Calculated properties

GGA-PBEsol predicts that the Fe_Mn defect in cubic HfMn4Al in No. 216 (1-in-16 replacement) (remark: doubtful: the cells may be in different spin or electronic states, so their differences needn't come from the stated change) has a substitutional energy of -0.06 eV. r²SCAN gives the O_N defect (next to 2 Mg, 3 Nb and 1 Sc) in monoclinic MgScNb2N4 in No. 10 (1-in-16 replacement) (remark: doubtful: the cells may differ in a second way, such as a distortion that only some of them made, so their differences needn't come from the stated change) a substitutional energy of -2.77 eV. SevenNet-0 (machine-learned potential) gives the Au_Mg defect (10-fold site) in tetragonal BaMg8Al4 in No. 139 (1-in-32 replacement) a substitutional energy of -1.26 eV. r²SCAN gives Y substituting for Ba in Ba2ZnAl7 in P-4m2 (1 in 8) a substitutional energy of 0.07 eV.